First-principles data

Crystal  Case  Method  Remark  Segregation energy at the preferred site with respect to the substitutional position in bulk Cu (negative = exothermic) [eV]
Co impurity at the Σ9 (114)[1-10] symmetric tilt grain boundary in face-centered cubic Cu  one impurity atom per 1.08 nm²  r2SCAN  this method missed its lab check  -0.01